* HfSeTe, ultrathin sheet, biaxially strained in plane by +3%: PBEsol (remark: doubtful) IP 4.8 eV